DFT results

With DFT-PBE, we obtain for rhombohedral La2Au4AgAl (R-3m) a volume of 22.8 Å³/atom.
With DFT-PBEsol, we obtain for tetragonal TiTaCo6 (P4/mmm) (uniaxially strained by +1% along [100]) a lattice constant c of 7.076 Å, a density of 10.72 g/cm³, a mean distance to the nearest neighbour of 2.493 Å, a shortest distance from Co to its first shell of neighbours of 2.482 Å, a longest distance from Co to its first shell of neighbours of 2.544 Å and a mean transverse strain of -0.337 %.
Calculations on Ru4Ge3C (R3) (+1% uniaxial strain along [0001]) with HSE06@PBE (remark: doubtful: the step to a band edge, which was taken from another method's bands, may not hold here) yield a calculated band gap of 0.41 eV.
Calculations on rhombohedral YScIn2N4 (R-3m) with DFT-PBEsol yield a formation energy of -0.90 eV/atom.